Simulation summary

| crystal | case | functional | remark | energy relative to 0.25 perovskite CaTiO3 + 0.75 perovskite CaZrO3 [meV per formula unit] |
|---|---|---|---|---|
| Ti-site-substituted CaTiO3 in the perovskite structure (6 Zr per 8 f.u.) | quasi-random site occupation (one cell), zero-stress geometry | DFT (PBEsol) | not checked against measurements | 53.4 |